Calculated properties

Na₂La₂Si₃O₁₀ (I4/mmm, no. 139), (001)-plane biaxial strain: -1.6% by DFT (r2SCAN) -> lattice parameter a 3.471 Å, lattice parameter c 29.78 Å, D_calc 5.258 g/cm^3, average distance from each atom to its closest neighbor 1.882 Å, minimum first-shell coordination distance d_min of Na 2.294 Å, longest Na bond length in the first coordination shell 2.470 Å
RbTl2CoO3 (Pmmn) by PBE+U -> lattice parameter a 6.206 Å, lattice constant b 7.089 Å, lattice parameter c 7.830 Å